Computed values

Calculations on orthorhombic C6H4N2S2 (P212121, #19) with r2SCAN+rVV10 yield a ΔE_hull of 266 meV/atom, a crystal binding energy relative to isolated atoms of 4.99 eV per atom and a theoretical density of 1.67 g/cm³.